Computed values

At the r2SCAN level, Al on Si's site next to O on C's site in 3C-SiC (space group F-43m) (in its lowest form at each charge) (remark: not checked against measurements) shows an algebraically smallest eigenvalue of P_ij, the elastic dipole tensor, in the +1 charge state with E_F at the valence-band edge (positive if the crystal expands) of 1.0 eV, a middle eigenvalue of the elastic dipole tensor, charge state +1, E_F at the valence band maximum (positive for lattice expansion) of 1.9 eV and a highest principal component of the elastic dipole tensor, P_max (charge state +1, Fermi level at the valence band maximum, positive for expansion of the host) of 1.9 eV. At the HSE06 level, a tantalum substitutional on tin neighboring a tin vacancy in rutile tin dioxide (space group P4₂/mnm) (lowest-energy structure taken separately for each charge) (remark: not checked against measurements) shows an algebraically smallest eigenvalue of P_ij, the elastic dipole tensor, in the -3 charge state with E_F at the valence-band edge (positive if the crystal expands) of 5.8 eV, a middle eigenvalue of the elastic dipole tensor, charge state -3, E_F at the valence band maximum (positive for lattice expansion) of 10.7 eV and a highest principal component of the elastic dipole tensor, P_max (charge state -3, Fermi level at the valence band maximum, positive for expansion of the host) of 11.7 eV. According to HSE06, interstitial C in alpha-Al2O3 (space group R-3c) (in its lowest form at each charge) (remark: a doubtful state; the supercell may bias an open shell's anisotropy; not checked against measurements) has an algebraically smallest eigenvalue of P_ij, the elastic dipole tensor, in the -1 charge state with E_F at the valence-band edge (positive if the crystal expands) of 7.0 eV, a middle eigenvalue of the elastic dipole tensor, charge state -1, E_F at the valence band maximum (positive for lattice expansion) of 21.9 eV and a highest principal component of the elastic dipole tensor, P_max (charge state -1, Fermi level at the valence band maximum, positive for expansion of the host) of 34.7 eV. At the r2SCAN level, a germanium substitutional on zirconium neighboring an yttrium substitutional on zirconium in monoclinic zirconia (space group P2₁/c) (lowest-energy structure taken separately for each charge) (remark: not checked against measurements) shows an algebraically smallest eigenvalue of P_ij, the elastic dipole tensor, in the -1 charge state with E_F at the valence-band edge (positive if the crystal expands) of -7.8 eV, a middle eigenvalue of the elastic dipole tensor, charge state -1, E_F at the valence band maximum (positive for lattice expansion) of 3.5 eV and a highest principal component of the elastic dipole tensor, P_max (charge state -1, Fermi level at the valence band maximum, positive for expansion of the host) of 11.0 eV. According to r2SCAN, Fe on Ga's site next to Sn on Ga's site in beta-Ga2O3 (space group C2/m) (in its lowest form at each charge) (remark: the supercell may bias an open shell's anisotropy; not checked against measurements) has an algebraically smallest eigenvalue of P_ij, the elastic dipole tensor, in the 0 charge state (positive if the crystal expands) of 10.6 eV, an intermediate eigenvalue of the elastic dipole tensor in charge state 0 (positive for lattice expansion) of 11.4 eV and an elastic dipole tensor, max. principal value (q = 0, > 0 for expansion) of 15.2 eV. At the r2SCAN level, the iron interstitial in cubic yttrium oxide (space group Ia3̄) (in the lowest-energy configuration along its migration path) (remark: the supercell may bias an open shell's anisotropy; not checked against measurements) shows an algebraically smallest eigenvalue of P_ij, the elastic dipole tensor, in the +3 charge state with E_F at the valence-band edge (positive if the crystal expands) of 12.6 eV, a middle eigenvalue of the elastic dipole tensor, charge state +3, E_F at the valence band maximum (positive for lattice expansion) of 14.1 eV and a highest principal component of the elastic dipole tensor, P_max (charge state +3, Fermi level at the valence band maximum, positive for expansion of the host) of 17.2 eV. According to HSE06, Ca on Ga's site next to Cd on Ga's site in wurtzite GaN (space group P63mc) (in its lowest form at each charge) (remark: the spin is unsure; not checked against measurements) has an algebraically smallest eigenvalue of P_ij, the elastic dipole tensor, in the 0 charge state (positive if the crystal expands) of 18.7 eV, an intermediate eigenvalue of the elastic dipole tensor in charge state 0 (positive for lattice expansion) of 27.3 eV and an elastic dipole tensor, max. principal value (q = 0, > 0 for expansion) of 27.8 eV. At the PBEsol level, the chlorine interstitial in zinc-blende ZnS (space group F4̄3m) (in the lowest-energy configuration along its migration path) (remark: a rival form or path lies close; not checked against measurements) shows an algebraically smallest eigenvalue of P_ij, the elastic dipole tensor, in the +1 charge state with E_F at the valence-band edge (positive if the crystal expands) of 10.2 eV, a middle eigenvalue of the elastic dipole tensor, charge state +1, E_F at the valence band maximum (positive for lattice expansion) of 12.8 eV and a highest principal component of the elastic dipole tensor, P_max (charge state +1, Fermi level at the valence band maximum, positive for expansion of the host) of 19.3 eV. At the r2SCAN level, a magnesium substitutional on gallium neighboring an arsenic vacancy in gallium arsenide (lowest-energy structure taken separately for each charge) shows an algebraically smallest eigenvalue of P_ij, the elastic dipole tensor, in the -1 charge state with E_F at the valence-band edge (positive if the crystal expands) of -10.6 eV, a middle eigenvalue of the elastic dipole tensor, charge state -1, E_F at the valence band maximum (positive for lattice expansion) of -10.5 eV and a highest principal component of the elastic dipole tensor, P_max (charge state -1, Fermi level at the valence band maximum, positive for expansion of the host) of -2.1 eV. According to DD-r2SCAN, a hafnium substitutional on aluminum neighboring a lithium substitutional on aluminum in aluminum nitride (lowest-energy structure taken separately for each charge) (remark: not checked against measurements) has an algebraically smallest eigenvalue of P_ij, the elastic dipole tensor, in the +1 charge state with E_F at the valence-band edge (positive if the crystal expands) of 13.2 eV, a middle eigenvalue of the elastic dipole tensor, charge state +1, E_F at the valence band maximum (positive for lattice expansion) of 15.6 eV and a highest principal component of the elastic dipole tensor, P_max (charge state +1, Fermi level at the valence band maximum, positive for expansion of the host) of 17.2 eV. At the HSE06 level, Pt on Ga's site in CuAu-I ordered InGaAs2 (space group P-4m2) (an ordered alloy, in its lowest form at each charge) (remark: not checked against measurements) shows an algebraically smallest eigenvalue of P_ij, the elastic dipole tensor, in the -1 charge state with E_F at the valence-band edge (positive if the crystal expands) of -6.7 eV, a middle eigenvalue of the elastic dipole tensor, charge state -1, E_F at the valence band maximum (positive for lattice expansion) of 1.0 eV and a highest principal component of the elastic dipole tensor, P_max (charge state -1, Fermi level at the valence band maximum, positive for expansion of the host) of 1.0 eV. According to r2SCAN, the bromine interstitial in zinc-blende boron arsenide (in the lowest-energy configuration along its migration path) (remark: a rival form or path lies close; not checked against measurements) has an algebraically smallest eigenvalue of P_ij, the elastic dipole tensor, in the -1 charge state with E_F at the valence-band edge (positive if the crystal expands) of 9.5 eV, a middle eigenvalue of the elastic dipole tensor, charge state -1, E_F at the valence band maximum (positive for lattice expansion) of 10.9 eV and a highest principal component of the elastic dipole tensor, P_max (charge state -1, Fermi level at the valence band maximum, positive for expansion of the host) of 54.1 eV. At the r2SCAN level, substitutional platinum neighboring substitutional tin in silicon (lowest-energy structure taken separately for each charge) shows an algebraically smallest eigenvalue of P_ij, the elastic dipole tensor, in the -1 charge state with E_F at the valence-band edge (positive if the crystal expands) of -1.9 eV, a middle eigenvalue of the elastic dipole tensor, charge state -1, E_F at the valence band maximum (positive for lattice expansion) of 5.9 eV and a highest principal component of the elastic dipole tensor, P_max (charge state -1, Fermi level at the valence band maximum, positive for expansion of the host) of 14.3 eV. At the HSE06 level, La on Zr's site next to Ti on Hf's site in HfZrO4 (space group Pc) (an ordered alloy, in its lowest form at each charge) (remark: the pair may not be bound; the supercell may bias an open shell's anisotropy; not checked against measurements) shows an algebraically smallest eigenvalue of P_ij, the elastic dipole tensor, in the -3 charge state with E_F at the valence-band edge (positive if the crystal expands) of 13.8 eV, a middle eigenvalue of the elastic dipole tensor, charge state -3, E_F at the valence band maximum (positive for lattice expansion) of 25.1 eV and a highest principal component of the elastic dipole tensor, P_max (charge state -3, Fermi level at the valence band maximum, positive for expansion of the host) of 32.3 eV. According to HSE06, Y on Hf's site next to a vacancy of O in HfSiO4 (space group I41/amd) (in its lowest form at each charge) (remark: the pair may not be bound; the supercell may bias an open shell's anisotropy; not checked against measurements) has an algebraically smallest eigenvalue of P_ij, the elastic dipole tensor, in the -2 charge state with E_F at the valence-band edge (positive if the crystal expands) of 4.8 eV, a middle eigenvalue of the elastic dipole tensor, charge state -2, E_F at the valence band maximum (positive for lattice expansion) of 12.1 eV and a highest principal component of the elastic dipole tensor, P_max (charge state -2, Fermi level at the valence band maximum, positive for expansion of the host) of 15.7 eV. At the DD-r2SCAN level, F on O's site next to Sc on Hf's site in HfO2 (space group Pca21) (in its lowest form at each charge) (remark: not checked against measurements) shows an algebraically smallest eigenvalue of P_ij, the elastic dipole tensor, in the -2 charge state with E_F at the valence-band edge (positive if the crystal expands) of -0.3 eV, a middle eigenvalue of the elastic dipole tensor, charge state -2, E_F at the valence band maximum (positive for lattice expansion) of 4.4 eV and a highest principal component of the elastic dipole tensor, P_max (charge state -2, Fermi level at the valence band maximum, positive for expansion of the host) of 18.4 eV.